{"compound": "aluminium nitride", "system": "interstitial Na diffusion, path: the lowest for long-range travel within one plane, charge +1", "method": "HSE06", "remark": "depends on the cell's size; not checked against measurements", "lowest principal value of the saddle's elastic dipole less the ground state's orientation average (positive if it expands the crystal) [eV]": -0.8, "middle principal value of the saddle's elastic dipole less the ground state's orientation average (positive if it expands the crystal) [eV]": -0.6, "highest principal value of the saddle's elastic dipole less the ground state's orientation average (positive if it expands the crystal) [eV]": 16.0}
{"compound": "C dopant at the coincidence-site-lattice interface between Ru(0001) and two stacked graphene sheets", "system": "1 solute per 0.82 nm², 13:16 surface-cell coincidence, twist 13.9°, graphene strain -1% and -1%", "method": "r2SCAN+rVV10", "remark": "not checked against measurements; an idealized interface, with no sites tried inside the graphene", "segregation energy from an interstitial site in bulk Ru (negative if bound) (most stable site) [eV]": -0.26}
{"compound": "gas-phase reaction TeEt2 + HF → TeEtF + C2H6", "method": "PBE0-D3(BJ)", "magnitude of the transition state's imaginary frequency [cm-1]": 870, "F-H distance in the transition state (breaking bond) [Å]": 1.366, "Te-C distance in the transition state (breaking bond) [Å]": 2.553, "C-H distance in the transition state (forming bond) [Å]": 1.243, "Te-F distance in the transition state (forming bond) [Å]": 2.248}
{"compound": "dinickel silicide", "space_group": "Pnma, no. 62", "system": "(102)-oriented surface, outer planes as cut: Ni2/Ni/Ni/Si at depths of 0.0/0.5/0.9/1.1 Å, axes: 5.0 × 3.7 × 7.0 Å", "method": "r2SCAN+rVV10//rev-vdW-DF2", "remark": "not checked against measurements", "work function [eV]": 4.75, "expt.": "Ni2Si (Pnma): work function 4.94 eV"}
{"compound": "InGaZnO4", "space_group": "P2/m", "system": "Sn on In's site next to Zn on Ga's site, Ga and Zn ordered in rows, charge +1, spin 1/2, on the In site with 6 O at a mean 2.19 Å, about Cs symmetry, nucleus: O with 1 Ga at 1.94 Å and 2 Zn at 2.06 to 2.07 Å, with the most spin", "method": "HSE06", "net p spin on the atom (in its PAW sphere) [electrons]": 0.649}
{"compound": "aqueous conversion of [Ge(C2O4)(OH)3(H2O)]⁻ (distorted octahedral, singlet, ligand bound by 2 carboxyl O) to [Ge(C2O4)(OH)3]⁻ (trigonal bipyramidal, singlet, ligand bound by 2 carboxyl O)", "system": "balanced by liquid water; ligand, in any protonation state: oxalate", "method": "LC-ωPBE-D3(BJ)/SMD//B3LYP-D4 with no outer waters", "remark": "not checked against measurements", "standard Gibbs energy change at 25 °C [kJ/mol]": -18.4}
{"compound": "amorphous In-Ga-Zn oxide (In:Ga:Zn = 1:1:4)", "system": "Zn atom (neighbours O at 1.89, 1.90 and 1.90 Å; nearest metal Zn at 3.01 Å; 2.31 Å from the defect) at an O vacancy (charge +2; the missing O was bonded to 1 In and 3 Zn; nearest metals Zn at 2.0 Å, Zn at 2.3 Å, In at 2.4 Å, Zn at 2.6 Å and Zn at 3.3 Å)", "method": "LAK ΔSCF on r2SCAN geometries", "remark": "not checked against measurements; a learned potential made the glass; without the cell's charged background, about 0.2 eV higher per unit of positive charge", "core-level Zn 2p binding-energy shift (relative to its element's mean in the defect-free film) [eV]": 0.88}
{"compound": "ferroelectric lithium metatantalate", "system": "Si-on-Li substitution", "method": "r2SCAN", "unpaired electrons (charge +3)": 0.0, "unpaired electrons (charge +2)": 1}
{"compound": "slab model of the monoclinic Hf0.5Zr0.5O2 (001) surface (P21/c, free-standing, 8 cation layers)", "system": "Hf and Zr occupying alternate planes, relaxed in-plane cell vectors, as-cleaved areas used, adsorbate-free", "method": "r2SCAN+rVV10", "remark": "this method missed its lab check", "change from the bulk in the spacing between cation layers 1 and 2 (counted from the face with the higher vacuum level) [%]": 1.0, "change from the bulk in the spacing between cation layers 2 and 3 (counted from the face with the higher vacuum level) [%]": 3.5, "change from the bulk in the spacing between cation layers 3 and 4 (counted from the face with the higher vacuum level) [%]": 1.1, "change from the bulk in the spacing between cation layers 4 and 5 (counted from the face with the higher vacuum level) [%]": 2.9, "change from the bulk in the spacing between cation layers 5 and 6 (counted from the face with the higher vacuum level) [%]": 1.2, "change from the bulk in the spacing between cation layers 6 and 7 (counted from the face with the higher vacuum level) [%]": 3.5}
{"compound": "the reaction AlH2(Cp)* → AlH2* + (Cp)* on Al/Rh-terminated RhAl(110)", "method": "rev-vdW-DF2", "remark": "this method missed its lab check", "activation barrier from the adsorbed reactant [eV]": 0.35, "energy of the transition state relative to the gas-phase reactant [eV]": -2.97}
{"compound": "CH3CHCHC adsorbed on the Al/Sc-terminated Al3Sc(111) surface", "method": "rev-vdW-DF2", "net Bader charge on the adsorbate [e]": -1.83, "work function change on adsorption (one adsorbate per 1.16 nm²) [eV]": -0.16, "highest harmonic wavenumber of the adsorbate [cm-1]": 3009}
{"compound": "pseudomorphic Al on Ti(0001)", "method": "r2SCAN+rVV10", "remark": "this method missed its lab check on wetting; the slab's magnetism may be an artefact", "energy per atom to add monolayer 1 from the unstrained bulk metal (negative if it wets) [eV]": -0.77, "energy per atom to add monolayer 2 from the unstrained bulk metal [eV]": -0.01, "energy per atom to add monolayer 3 from the unstrained bulk metal [eV]": 0.04, "change in surface energy from the first monolayer, against the bulk metal [J/m²]": -1.65, "binding energy per atom of the first monolayer against free atoms (positive if bound) [eV]": 4.50, "energy per atom to bury the first monolayer under the substrate's top layer [eV]": 0.29}